| Formula | Space group | System | Method | Remark | Result |
|---|---|---|---|---|---|
| Rb2PdI6 | I4/m | - | PBEsol | doubtful: it relaxed to a cell whose proportions differ from the given one's by over 8% | electron band mass 0.67 m_e |
| Ta6Mo | I4/mmm | - | EAM (force field) | - | atomic volume 17.6 A^3/atom |
| Rb2TiBr2Cl4 | I4/mmm | - | PBEsol | - | ΔHf -1.81 eV atom⁻¹ |
| Be2Re | - | (10-10) film, about 11 Å thick, with Hf for the outermost Be | r2SCAN | - | average DOS within approximately ±0.2 eV of the Fermi level 0.466 states/eV per atom |